1. tetragonal La5Ag2Sb [I4/mcm], Cu_{Ag} center, 1 out of 8: hybrid DFT (HSE06) substitution energy 0.1 eV
2. BaGa2Se4 [Cccm], I substituting for Se (site 1 of 2), 1 in 16: DFT-PBEsol substitution energy 1.2 eV
3. Mn5Si3-type Nb5Si3, Gd_{Nb} center (8-fold site), 1 out of 20: MACE-MPA-0 (machine-learned potential) substitution energy 1.6 eV
4. trigonal ordered W0.5Mo0.5CuAl4 [P312], In_{Al} center (next to 6 Al, 3 Cu and 3 W), 1 out of 24: optB86b-vdW (remark: doubtful: it includes the strain energy of another functional's geometry) substitution energy 1.0 eV